Mn2Cl2BrI (Cm), ↑↑↓ spin order by rev-vdW-DF2 => average nearest-neighbor distance ⟨dNN⟩ 2.633 Å
MoKCsBr6 (F-43m) by PET-OMat-S (machine-learned potential) => B0 9 GPa
Zn2PbSrCl8 (I-4) by r2SCAN meta-GGA => threshold energy for strong absorption (10 per micrometer) 4.943 eV, reflectance at 589 nm 10.50 %, RI at 589 nm 1.959, absorption index k at 589 nm 0.000, RI at 193 nm 1.747, absorption index k at 193 nm 0.995
CrRuTlO6 (P312) by HSE06 hybrid DFT (remark: doubtful) => magnetization M 0.11 Bohr magnetons per atom